DFT results

At the B2GP-PLYP-D3(BJ)//ωB97X-D3(BJ) level, the gas-phase electron-impact ion-pair formation GeH2I + e⁻ → GeH2⁺ (weakly bound complex) + I⁻ + e⁻ (remark: not checked against measurements) shows a thermodynamic energy threshold E_thr at 0 K of 7.72 eV.